Simulation summary

Formula  System  Theory  Final-state length of the newly formed Ga–Br bond [Å]
Ga2O3(010) (β phase) with a hydroxylated surface of 5.8 terminal and 5.8 bridging OH per square nanometre  etch step *Ga + *OH + HBr(g) → *Ga-Br + H2O(g) (HBr turning OH into H2O), 1.37 nm² cell  r2SCAN+rVV10  2.48